Computed values

Task: estimate the ωB97X-D3(BJ) result for the gas-phase protonolysis TS for PtCl2(CO)2 + CH3CH(CH3)OH → Pt(CH3CH(CH3)O)Cl(CO)2 + HCl (singlet path, step 2 of 2).
Answer: Pt-Cl distance (bond that the reaction breaks) 3.67 Å, Pt-Cl Mayer bond order (bond that the reaction breaks) 0.09, H-O distance (bond that the reaction breaks) 1.51 Å, H-O Mayer bond order (bond that the reaction breaks) 0.14, Pt-O distance (bond that the reaction forms) 2.01 Å and Pt-O Mayer bond order (bond that the reaction forms) 0.60